With LAK on r²SCAN geometries, we obtain for an O atom (bonded to 3 Zn; 2.98 Å from the defect) at an O vacancy holding one H (charge -1; as H on metal; the missing O was bonded to 1 In, 1 Ga and 1 Zn; nearest metals Ga at 1.5 Å, Zn at 1.7 Å, In at 2.3 Å, Zn at 3.0 Å and Zn at 3.3 Å) in amorphous InGaZnO4 of low density (5.24 g/cm³) (remark: such values missed their lab check; a learned potential made the glass; it may ionize in a larger cell; metals trap two of the electrons, and in HSE06 such forms are almost never as stable as charge +1; the sign means little, as η is near 1) a NQCC C_Q for ¹⁷O of -2.86 MHz.

Calculations on the ligand transfer F* + CCl4 → Cl* + CFCl3, which hands Cl to the added Al atom (originally bonded to 5 F) on α-AlF$_3$(01-12) carrying one AlF$_3$ adspecies (1.92 nm² surface cell) with HSE06-D3(BJ)//r²SCAN+rVV10 (remark: r2SCAN+rVV10 missed its lab check on barriers; a higher saddle may lie on the way; the barrier may be largely the molecule's release from another site) yield an activation energy from the adsorbed state of 1.45 eV and a saddle-point energy relative to the separated reactants of 0.83 eV.

Calculations on the reaction HiPr-amd* → iPr-amd* + H* on Al-terminated NiAl(100) (HiPr-amd: N,N'-diisopropylacetamidine, iPr-amd: N,N'-diisopropylacetamidinate) with harmonic transition-state theory on optB88-vdW//rev-vdW-DF2 (remark: the same calculation in rev-vdW-DF2 missed its lab check on barriers) yield a log10 of the forward rate constant in s⁻¹ at 200 °C of 5.2, a log10 of the forward rate constant in s⁻¹ at 300 °C of 6.8, a log10 of the forward rate constant in s⁻¹ at 400 °C of 7.9, a log10 of the reverse reaction rate per site in s⁻¹ at unit coverages and 300 °C of -0.9 and a log10 of the fraction of gas-phase collisions with the surface that lead to reaction at 300 °C of 0.0.

With RPBE//r²SCAN+rVV10, we obtain for the reaction Hf* + 4 F* + 3 CH3SH(g) → Hf vacancy + HfF(SCH3)3(g) + 3 HF(g) at a top Hf atom (originally bonded to 6 F; already out on the surface, 6.3 Å from its lattice site) on surface-fluorinated monoclinic HfO$_2$(-111) (F coverage: 18.3 atoms/nm²) (rebuilt surface, 1.31 nm² simulation cell) (remark: r2SCAN+rVV10 missed its lab check on which materials etch; the surface has many rebuilt forms, and lower ones may exist; the surface is metastable, as it has a lower form) a net reaction energy per atom removed of 3.87 eV.

With DFT-r2SCAN, we obtain for a silver atom occupying a zinc lattice site in ZnMgO$_2$ in No. 26 (ordered alloy) a Bader charge of the Ag atom in charge state +1 of 0.96 e, a Bader charge of the Ag atom in charge state 0 of 0.79 e and a Bader charge of the Ag atom in charge state -1 of 0.47 e.

Calculations on the transition state of the gas-phase ligand exchange SiH2I2 + Si(CH3)3(N(CH3)2) → SiH2IN(CH3)2 + SiI(CH3)3 (via the spin-singlet route) with ωB97X-D3(BJ) yield a modulus of the imaginary frequency ω‡ of 112 1/cm and a net Hirshfeld charge on the first reactant moiety of -0.20 e.

Calculations on an adsorbed Cl atom on free-standing monolayer 2H-MoS$_2$ under 2% biaxial compressive strain with r²SCAN+rVV10 + SOC (remark: such values missed their lab check) yield an ε(+1/0) − E$_v$ of 0.12 eV, an E$_c$ − ε(+1/0) of 1.81 eV, a (+1/0) charge transition level relative to the vacuum level of -5.92 eV, an ε(0/−1) − E$_v$ of 1.07 eV, an E$_c$ − ε(0/−1) of 0.85 eV and a (0/-1) charge transition level relative to the vacuum level of -4.96 eV.

With r²SCAN + T-matrix and Boltzmann transport, we obtain for an interstitial carbon atom in c-boron nitride (defect charge -1, spin moment 1 μ$_B$, phonon-electron scattering not included) (remark: this method missed its lab check on dopants that give free carriers; the defect's scattering is probably a little low; leaves out scattering by the defect's spin or reorientation) a 300 K lattice thermal conductivity at a defect density of 1E17 cm-3 of 813 W/m·K, a κ$_{lat}$(300 K) at a defect concentration of 1×10¹⁸ cm⁻³ of 796 W/m·K, a phonon thermal conductivity at room temperature and a defect density of 1 × 10¹⁹ cm⁻³ of 681 W/m·K, a lattice thermal conductivity at room temperature for a defect concentration of 1 × 10²⁰ cm⁻³ of 386 W/m·K and a lattice part of the thermal conductivity at room temperature with 1 × 10²¹ defects per cm³ of 155 W/m·K.